crystal, case, theory, remark, ⁷¹Ga quadrupole coupling constant (C_Q) [MHz]
amorphous InGaZnO4 (cooled at 270 K/ps), "Ga atom (bonded to 4 O at 1.83 to 1.90 Å), defect-free, quenched sample 5", r2SCAN with semicore states, such values missed their lab check; a learned potential made the glass, 23.4